When WCl3Br [C2/m] (at 1 GPa) is calculated with rev-vdW-DF2, the calculated band gap is 0.00 eV. We ran DFT (r2SCAN) on pyrochlore In2O7Si2 (biaxial ε∥ = -1%, (001) plane) and found that its mean electron mass is 0.31 m_e.